Computed values

tetragonal Be3ZnO4 in I-42m / r2SCAN+rVV10 / mass per unit volume 4.10 g/cc / energy relative to competing phases 79 meV/atom / cohesive energy Ec 5.67 eV/atom
monoclinic Ti23S25 in Pm / r2SCAN meta-GGA / mass per unit volume 4.30 g/cc / cohesive energy Ec 5.40 eV/atom / total density of states (TDOS) at EF 0.246 per eV per atom